First-principles data

formula & case & functional & closest bonding distance of adsorbate Zr to surface Cu [Å] \\
\hline
ZrCl$_4$ on the bare copper (111) surface & coverage 1.14 per nm², intact & rev-vdW-DF2 & 2.46 \\